* ordered Zr$_{0.25}$Ti$_{0.75}$N (#166), +0.8% isotropic strain within the (0001) plane: GGA-PBE theoretical band gap 0.0 eV
* Pt$_{6}$InP (#123): TPSS density of states within about 0.2 eV of the Fermi level 0.717 states/eV per atom
* Y$_{2}$HfTiO$_{7}$ (#8), -2% isotropic strain within the (010) plane: GGA-PBE hole mass (harmonic mean over directions) 1.470 m_e, energy relative to the unstrained cell 6.498 meV/atom, mean in-plane stress, positive in tension -3.243 GPa
* ordered BaZr$_{0.5}$Ti$_{0.5}$O$_{3}$ (#123), -1.5% isotropic strain within the (110) plane: GGA-PBE volume 14 Å³ per atom
* AlBN2 (P3m1), -2% uniaxial strain along [11-20]: PBEsol+D3(BJ) hole mass (harmonic mean over directions) 0.866 m_e, energy relative to the unstrained cell 4.016 meV/atom, uniaxial stress, positive in tension -7.997 GPa
* Ti$_{3}$MoN$_{2}$ (#44), under biaxial strain of -3% in the (100) plane, other dimensions fixed: r²SCAN (remark: doubtful: the average over energy may be far from the value at the Fermi level itself, and can even change the other way) density of states within about 0.2 eV of the Fermi level 0.606 states/eV per atom
* CuAu-ordered In$_{0.5}$Ga$_{0.5}$Sb: r²SCAN volume 32 Å³ per atom
* KLaTi2O6 (P4/mmm), -2.4% biaxial strain in the (001) plane, other dimensions held: GGA-PBE theoretical smallest direct gap 2.118 eV
* Sb2O3 (Fd-3m), +0.5% biaxial strain in the (001) plane: r2SCAN+D4 mean electron mass 0.57 electron masses
* Si$_{5}$CGe$_{4}$ (#44), +1.5% isotropic strain within the (001) plane: MACE-MPA-0 (machine-learned potential) volume 19 Å³ per atom
* Ga$_{2}$AlPAs$_{2}$ (#44): MACE-MPA-0+D3(BJ) (machine-learned potential) volume 22 Å³ per atom
* TiWCSi (#160): LAK theoretical band gap 0.0 eV
* TaNbSe5 (I4mm), at 4 GPa: GGA-PBEsol density of states within about 0.2 eV of the Fermi level 0.460 states/eV per atom
* La$_{3}$Al$_{5}$MnO$_{14}$ (#150): PBE+U largest spin moment on one atom 3.110 μB
* ordered Zr$_{0.25}$Ti$_{0.75}$O$_{2}$ (#8), uniaxial strain ε = +1% along [100]: rigid-ion Morse (force field) energy relative to the unstrained cell 0.393 meV/atom, uniaxial stress, positive in tension 1.141 GPa
* In$_{2}$PN (#156): GGA-PBEsol volume 20 Å³ per atom
* FeCoNi$_{2}$B$_{2}$ (#42): SevenNet-l3i5 (machine-learned potential) volume 9 Å³ per atom
* TaSiGe$_{2}$ (#115): DFT-LDA theoretical band gap 0.0 eV
* Ba$_{2}$AgSb (#225), +3% isotropic strain within the (001) plane: optB88-vdW volume 39 Å³ per atom
* YScAlN$_{3}$ (#156), uniaxial strain ε = -2.4% along [1$\bar{1}$00]: PET-OMAD-S (machine-learned potential) lowest optical phonon at the zone centre (negative if imaginary) 136.2 cm⁻¹
* MnCoTe$_{2}$ (#164): RPBE net moment 1.5 μB per atom
* Li2Mn3GaO8 (R-3m), at 12 GPa: r²SCAN lattice constant a 5.573 Å, lattice constant c 14.02 Å, density 4.971 g/cm³, mean distance to the nearest neighbour 1.876 Å, shortest distance from Ga to its first shell of neighbours 1.950 Å, longest distance from Ga to its first shell of neighbours 1.950 Å
* Ag$_{2}$Sn$_{3}$ (#164), uniaxial strain ε = -2% along [11$\bar{2}$0]: GGA-PBE mean transverse strain 0.886 %
* Pb$_{2}$BiVO$_{6}$ (#123): GGA-PBEsol (remark: not the ground state) lattice constant a 4.159 Å, lattice constant c 8.118 Å, density 9.108 g/cm³, mean distance to the nearest neighbour 2.118 Å, shortest distance from Bi to its first shell of neighbours 2.080 Å, longest distance from Bi to its first shell of neighbours 2.268 Å
* LiLaIn$_{6}$ (#123), +3% [110] uniaxial strain, lateral dimensions fixed: DFT-LDA density of states within about 0.2 eV of the Fermi level 0.503 states/eV per atom
* ordered In$_{0.8}$Al$_{0.2}$P (#44), at a pressure of 6 GPa: AM05 mean electron mass 0.11 electron masses
* In3AlGaSb5 (Cm): MACE-MPA-0 (machine-learned potential) energy of formation -0.1 eV per atom
* V$_{6}$NiSi (#200): GGA-PBE volume 13 Å³ per atom
* 8H-SiC (#186), -4.5% [0001] uniaxial strain, lateral dimensions fixed: GFN1-xTB (tight binding) hole mass (harmonic mean over directions) 0.755 m_e, energy relative to the unstrained cell 33.99 meV/atom, uniaxial stress, positive in tension -22.07 GPa [expt.: unstrained SiC (α, hexagonal, P63mc): hole mass 1 m_e]
* InGa3AlN5 (Cm), +2% uniaxial strain along [100]: SevenNet-l3i5+D3(BJ) (machine-learned potential) energy relative to the unstrained cell 4.152 meV/atom, uniaxial stress, positive in tension 5.536 GPa
* Mn$_{3}$Sn (#194), opposite spins on successive (0001) layers: PW91 (remark: doubtful: it includes the strain energy of another functional's geometry) energy relative to the ferromagnetic start -38.54 meV per Mn atom
* HfWC2 (R-3m), +2.4% biaxial strain in the (11-20) plane: r²SCAN volume 12 Å³ per atom